First-principles data

Formula & System & Method & Remark & Result \\
\hline
the aqueous cleavage of the Si-N bond of SiF2-NH in the ring SiF2NH(SiH2NH)2 (a cluster model of silicon nitride) by HF2⁻ & 3 further explicit waters, etchant at 1 mol/L, an alternative to the lowest path found, associative path & PBE0-D3(BJ)/SMD//B3LYP-D4 & this method missed its lab check; ωB97M-V's Si-N barriers are far below those from measured etch rates & Δ‡G at 25 °C (greatest increase from the reactants or any preceding local minimum) 71.5 kJ/mol \\
SiF$_{3}$–CH$_{3}$ + F⁻(aq) (Si–C cleavage, low-k OSG cluster model) & 1 further explicit water, etchant at 1 mol/L, associative path & PBE0-D3(BJ)/SMD//B3LYP-D4 & this method missed its lab check; with so few waters the separated reactants lie too high, so the etchant seems too reactive & Δ‡G at 25 °C (greatest increase from the reactants or any preceding local minimum) 126.1 kJ/mol; lg(k/s⁻¹) per bond from Eyring theory at 25 °C and c(etchant) = 1 mol/L -9.3 \\